Computed values

At the rev-vdW-DF2 level, solid Cr(py)(CO)3 (molecular crystal, space group P21/c, 4 formula units per primitive cell) shows a d_avg(Cr–C) of 2.066 Å, a d_avg(Cr–N) of 2.200 Å, a minimum intermolecular N–H distance of 2.35 Å, a minimum intermolecular O–H distance of 2.49 Å, a minimum intermolecular N–C distance of 3.25 Å and a minimum intermolecular Cr–C distance of 4.21 Å.
According to RPBE, La diffusion in Rh (bulk) (remark: the same calculation in r2SCAN missed its lab check) has an energy difference between substitutional La and the most stable state of La there of 0.00 eV and a ΔE(La_Rh–V_Rh) vs. the lowest-energy La configuration there of 0.68 eV.